When K3TlCu2F9 (space group C2) is calculated with r2SCAN+U, the Cu 3d PDOS per atom integrated over occupied states is 9.1, the band center ε_3d − E_VBM of occupied Cu states is -3.96 eV, the F 2p PDOS per atom integrated over occupied states is 5.7 and the band center ε_2p − E_VBM of occupied F states is -4.05 eV. We ran DFT (r2SCAN) on CeIr3Si2 (space group Imma) and found that its Ce 5d PDOS per atom integrated over occupied states is 2.2, its Ce 5d-band center vs. E_F (occupied states) is -3.25 eV, its Ce 4f PDOS per atom integrated over occupied states is 1.2, its Ce 4f-band center vs. E_F (occupied states) is -0.52 eV, its Ir 5d PDOS per atom integrated over occupied states is 8.0 and its Ir 5d-band center vs. E_F (occupied states) is -3.47 eV. When LaAuBi (space group R-3m) is calculated with r2SCAN+rVV10, the La 5d PDOS per atom integrated over occupied states is 2.1, the La 5d-band center vs. E_F (occupied states) is -2.72 eV, the La 4f PDOS per atom integrated over occupied states is 0.2, the La 4f-band center vs. E_F (occupied states) is -2.10 eV, the Au 5d PDOS per atom integrated over occupied states is 9.6 and the Au 5d-band center vs. E_F (occupied states) is -4.94 eV. When Ca3Ga9Ge2 (space group Immm) is calculated with DFT (r2SCAN), the Ga 4s PDOS per atom integrated over occupied states is 1.2, the Ga 4s-band center vs. E_F (occupied states) is -6.36 eV, the Ga 4p PDOS per atom integrated over occupied states is 2.2, the Ga 4p-band center vs. E_F (occupied states) is -3.66 eV, the Ge 4s PDOS per atom integrated over occupied states is 1.5 and the Ge 4s-band center vs. E_F (occupied states) is -7.99 eV. We ran r2SCAN+rVV10 on LaMgAuTe3 (space group P21/m) and found that its La 5d PDOS per atom integrated over occupied states is 2.0, its La 4f PDOS per atom integrated over occupied states is 0.2, its band center ε_4f − E_VBM of occupied La states is -1.70 eV, its Au 5d PDOS per atom integrated over occupied states is 9.7, its band center ε_5d − E_VBM of occupied Au states is -4.48 eV and its Te 5s PDOS per atom integrated over occupied states is 1.8. When Cs3PaNp2S6 (space group C2/m) is calculated with r2SCAN+rVV10, the Np 5f PDOS per atom integrated over occupied states is 4.2, the Np 5f-band center vs. E_F (occupied states) is -1.41 eV, the S 3p PDOS per atom integrated over occupied states is 4.7 and the S 3p-band center vs. E_F (occupied states) is -4.15 eV. We ran DFT (r2SCAN) on Y3Ru2Ge4 (space group C2/m) and found that its Ge 4p PDOS per atom integrated over occupied states is 2.8 and its Ge 4p-band center vs. E_F (occupied states) is -3.11 eV. When CoNi5As (space group P4/mmm) is calculated with DFT (r2SCAN), the As 4p PDOS per atom integrated over occupied states is 3.9 and the As 4p-band center vs. E_F (occupied states) is -5.21 eV. When ThPt2 (space group I4/mmm) is calculated with DFT (r2SCAN), the Th 6d PDOS per atom integrated over occupied states is 2.6, the Th 6d-band center vs. E_F (occupied states) is -3.20 eV, the Th 5f PDOS per atom integrated over occupied states is 0.6, the Th 5f-band center vs. E_F (occupied states) is -2.45 eV, the Pt 5d PDOS per atom integrated over occupied states is 8.9 and the Pt 5d-band center vs. E_F (occupied states) is -3.49 eV. We ran DFT (r2SCAN) on Zr6CoCu (space group I4/mmm) and found that its Zr 4d PDOS per atom integrated over occupied states is 3.2, its Zr 4d-band center vs. E_F (occupied states) is -1.54 eV, its Co 3d PDOS per atom integrated over occupied states is 7.8, its Co 3d-band center vs. E_F (occupied states) is -2.32 eV, its Cu 3d PDOS per atom integrated over occupied states is 9.6 and its Cu 3d-band center vs. E_F (occupied states) is -3.51 eV. When CoPd2S4 (space group Imma) is calculated with DFT (r2SCAN), the Co 3d PDOS per atom integrated over occupied states is 7.7, the Co 3d-band center vs. E_F (occupied states) is -2.01 eV, the Pd 4d PDOS per atom integrated over occupied states is 8.8, the Pd 4d-band center vs. E_F (occupied states) is -3.54 eV, the S 3p PDOS per atom integrated over occupied states is 4.4 and the S 3p-band center vs. E_F (occupied states) is -4.23 eV. When Sr3MgGeN4 (space group Pnna) is calculated with DFT (r2SCAN), the Ge 4s PDOS per atom integrated over occupied states is 1.0, the band center ε_4s − E_VBM of occupied Ge states is -9.59 eV, the Ge 4p PDOS per atom integrated over occupied states is 1.2, the band center ε_4p − E_VBM of occupied Ge states is -3.20 eV, the N 2p PDOS per atom integrated over occupied states is 4.7 and the band center ε_2p − E_VBM of occupied N states is -1.54 eV.